{"compound": "CdZnSiO₄", "space_group": "I2₁2₁2₁", "system": "neutral V_Cd, 28-atom host supercell, chemical potentials taken from the elemental phases", "method": "MACE-MPA-0 (machine-learned potential)", "energy of formation [eV]": 4.8}
{"compound": "MoSSe", "space_group": "P6̄m2", "system": "neutral V_S, 24-atom host supercell, chemical potentials taken from the elemental phases", "method": "rev-vdW-DF2", "energy of formation [eV]": 3.5}
{"compound": "MgZnO2", "space_group": "R-3m", "system": "neutral O vacancy, 28-atom cell, from the pure elements", "method": "GGA-PBEsol", "energy of formation [eV]": 5.2}
{"compound": "Pb₆S₅Se", "space_group": "P2/m", "system": "neutral V_S (site 3 of 3), 24-atom host supercell, chemical potentials taken from the elemental phases", "method": "PET-OMAD-S (machine-learned potential)", "energy of formation [eV]": 2.2}
{"compound": "NbWS₄", "space_group": "P6̄m2", "system": "neutral V_Nb, 24-atom host supercell, chemical potentials taken from the elemental phases", "method": "r2SCAN meta-GGA", "remark": "doubtful: it includes the strain energy of another functional's geometry", "energy of formation [eV]": 5.6}
{"compound": "InAl₅P₆", "space_group": "P3m1", "system": "neutral V_P (site 2 of 6), 48-atom host supercell, chemical potentials taken from the elemental phases", "method": "RPBE", "remark": "doubtful: it includes the strain energy of another functional's geometry", "energy of formation [eV]": 3.8}
{"compound": "Pb4SnSe2Te3", "space_group": "Cm", "system": "neutral Te vacancy (site 3 of 3), 30-atom cell, from the pure elements", "method": "PET-OMAD-S (machine-learned potential)", "energy of formation [eV]": 1.9}
{"compound": "K2TaNbO6", "space_group": "P4/mmm", "system": "neutral K vacancy, 40-atom cell, from the pure elements", "method": "r2SCAN meta-GGA", "remark": "doubtful: the cell isn't fully relaxed", "energy of formation [eV]": 4.9}
{"compound": "Cd₃Ga₂O₆", "space_group": "Cm", "system": "neutral V_O (site 2 of 6), 33-atom host supercell, chemical potentials taken from the elemental phases", "method": "MACE-MPA-0 (machine-learned potential)", "energy of formation [eV]": 2.3}
{"compound": "Na₂Zn₂O₃", "space_group": "P2₁/c", "system": "neutral V_O (6-fold site), 28-atom host supercell, chemical potentials taken from the elemental phases", "method": "GGA-PBEsol", "energy of formation [eV]": 4.0}
{"compound": "SrSi₂", "space_group": "P4₃32", "system": "neutral Hᵢ, silicon-rich, 24 atoms/cell", "method": "PET-MAD-S 1.6 (machine-learned potential)", "energy of formation [eV]": 0.3}
{"compound": "Ba2ScTaO6", "space_group": "Amm2", "system": "neutral O vacancy (next to 1 Ta), 30-atom cell, from the pure elements", "method": "GGA-PBE", "energy of formation [eV]": 6.0}